Calculated properties

## eta-Mn3N2 (I4/mmm, tetragonal), (114) surface
r²SCAN results
surface energy per unit area: 1.7 J/m2

## Hf2Ge (I4/mcm, tetragonal), (332) surface
r2SCAN+rVV10 results
surface energy per unit area: 2.4 J/m2

## NaErTi2O6 (Pmn2_1, orthorhombic), (001) surface
r²SCAN results
surface energy per unit area: 1.3 J/m2

## SmScO3 (Pnma), (121) surface
r²SCAN results
surface energy per unit area: 1.4 J/m2

## Ca2GeO4 (Pbam, orthorhombic), (011) surface
r²SCAN results
surface energy per unit area: 0.9 J/m2

## In2TeO6 (P321, trigonal), (11-20) surface
r²SCAN results
surface energy per unit area: 1.3 J/m2

## Sc2Ir5AlB2 (P4/mbm), (110) surface
r²SCAN results
surface energy per unit area: 2.5 J/m2

## Ca2Au2Bi (Cmmm, orthorhombic), (061) surface
r2SCAN+rVV10 results
surface energy per unit area: 0.8 J/m2

## Fe4CoGa2 (R-3m, rhombohedral), (10-14) surface
r²SCAN results
surface energy per unit area: 2.0 J/m2

## CuBC4N4 (P-43m, cubic), (211) surface
r²SCAN results
surface energy per unit area: 0.4 J/m2

## FeCo4Al (P3m1, trigonal), (01-12) surface
r²SCAN results
surface energy per unit area: 2.3 J/m2

## Hf6Cu7Zn16 (Fm-3m, cubic), (100) surface
r2SCAN+rVV10 results
surface energy per unit area: 1.9 J/m2

## Ga3Mo(NO2)4(NO3)16 (P1, triclinic), (10-1) surface
r2SCAN+rVV10 results
remark: perhaps lowered by a distortion
surface energy per unit area: 0.2 J/m2

## sulvanite-type Cu3TaS4 (P-43m, cubic), (100) surface
r²SCAN results
surface energy per unit area: 0.5 J/m2

## Ba2Ga6O11 (Pnnm), (011) surface
r²SCAN results
remark: may be polar
surface energy per unit area: 1.4 J/m2

## Sc2Au (Pnma), (201) surface
GGA-PBEsol results
surface energy per unit area: 1.5 J/m2